Computed values

crystal & space group & method & alloy formation enthalpy from the P21 parent compounds Zn$_2$GeSiN$_4$ and Mg$_2$GeSiN$_4$ [meV atom⁻¹] \\
\hline
ordered Mg$_{0.25}$Zn$_{0.75}$Ge$_{0.5}$Si$_{0.5}$N$_2$ & P1, no. 1 & LDA & -2.198 \\